compound, space group, functional, result
La3NiGa3Ge2, P-62m, r2SCAN, modulus of elasticity in shear 31.1 GPa; Young's modulus E 81.5 GPa; Poisson coefficient 0.31; density 6.90 g cm⁻³; incompressibility K 70.9 GPa; universal anisotropic index 3.0
SrYZn10, Pmmm, r2SCAN, nearest-neighbour Zn–Zn distance 2.57 Å; closest Y–Zn contact distance 3.05 Å; closest Sr–Zn contact distance 3.13 Å
Rb3La2NdTe6, C2/m, r²SCAN+rVV10, CBM effective mass 0.56 m_0
SrFe3(PO4)3, Imma, r²SCAN+U, effective mass of electrons along the crystallographic a axis 17 m_0; electron m* (∥ c) 31 m_0
Y3Ni8Ga, R3m, r2SCAN, atomic volume 14.3 Å³/atom
Lu5Sn3O, I4/mcm, r2SCAN, average partial charge on lutetium by Bader partitioning 1.51 e; average partial charge on tin by Bader partitioning -2.03 e; average partial charge on oxygen by Bader partitioning -1.48 e
LiCaGe, Pnma, r2SCAN, average partial charge on lithium by Bader partitioning 0.84 e; average partial charge on calcium by Bader partitioning 1.35 e; average partial charge on germanium by Bader partitioning -2.19 e
Ta2VMo, P4/mmm, r2SCAN, energy width ΔE of the hyperbolic window 0.00 eV; average interband ε₂ between 800 and 2500 nm 53
ZnInAlTe3Se, P1, r²SCAN+rVV10, C45 -0.1 GPa; C46 -0.2 GPa; C56 0.2 GPa
Co5Ir4, I4/mmm, r²SCAN+SOC, anisotropy constant K -14.8 MJ/m³; magnetocrystalline anisotropy energy -2.1 meV per magnetic atom; magnetic polarization J (spin only) 1.23 T
Cs2PbPdF6, Fm-3m, r2SCAN, closest Pd–F contact distance 2.19 Å; closest Pb–F contact distance 2.41 Å; closest Cs–F contact distance 3.25 Å
Hf3NiAu2Al3, P-62m, r2SCAN, theoretical band-gap energy 0.00 eV